Calculated properties

Pt2Te (P63/mmc), +1.5% uniaxial strain along [1-100] | CHGNet 0.3.0 (machine-learned potential) | energy relative to the unstrained cell: 0.718 meV/atom | uniaxial stress, positive in tension: 0.767 GPa
HfSn3SSe7 (P3m1, trigonal), ε_biax = +2.4% in the (0001) plane | LDA | energy relative to the unstrained cell: 10.25 meV/atom | mean in-plane stress, positive in tension: 2.822 GPa